r²SCAN+SOC gives a Hf-on-Sc substitution (Hf_Sc) (15-fold site) in Sc2Ni12P7 (P-6, hexagonal) (1/4 substitution) a substitution energy of 0.65 eV.

LDA predicts that Cr2TiO4 (Fddd, orthorhombic) has a largest spin moment on one atom of 3.652 μB.

PET-MAD-S 1.6 (machine-learned potential) gives a Si-on-C substitution (Si_C) in Ti6CSb2 (P-62m, hexagonal) (1/6 substitution) a substitution energy of -0.94 eV.

vdW-DF-C09 gives the (110) surface of CsRb4Br5 (I4/mmm) (6.9 Å film) (remark: doubtful: it includes the strain energy of another functional's geometry) a surface energy of 0.19 J/m².